Calculated properties

| Formula | Case | Functional | Result |
|---|---|---|---|
| entrance-channel complex for gas-phase formation of AlH(GeH2CH3)(CH3) from AlH(CH3)2 and GeH2 by insertion | singlet state | ωB97X-D3(BJ) | Al-C distance (bond that the reaction breaks) 1.95 Å; Al-C Mayer bond order (bond that the reaction breaks) 1.08; Al-Ge distance (bond that the reaction forms) 2.65 Å; Al-Ge Mayer bond order (bond that the reaction forms) 0.48; Ge-C distance (bond that the reaction forms) 3.93 Å; Ge-C Mayer bond order (bond that the reaction forms) 0.00 |
| intermediate of the gas-phase ligand exchange Sc(Me-amd)Cp2 + AlCl3 → Sc(Me-amd)CpCl + AlCpCl2 | singlet, with both the old and the new bonds; Me-amd: N,N'-dimethylacetamidinate | ωB97X-D3(BJ) | Al-C distance (bond that the reaction forms) 2.03 Å; Al-C Mayer bond order (bond that the reaction forms) 0.98 |
| intermediate of the gas-phase ligand exchange NbCp(CO)4 + AlCl3 → NbCl(CO)4 + AlCpCl2 | singlet state, old and new bonds both present | ωB97X-D3(BJ) | Al-C distance (bond that the reaction forms) 2.00 Å; Al-C Mayer bond order (bond that the reaction forms) 1.06 |
| the transition state of the gas-phase protolysis Al(CH3)Cl2 + HCl → AlCl3 + CH4 | singlet path | ωB97X-D3(BJ) | Al-C distance (breaking bond) 2.01 Å; Al-C Mayer bond order (breaking bond) 0.86; H-Cl distance (breaking bond) 1.44 Å; H-Cl Mayer bond order (breaking bond) 0.60; Al-Cl distance (forming bond) 2.36 Å; Al-Cl Mayer bond order (forming bond) 0.59 |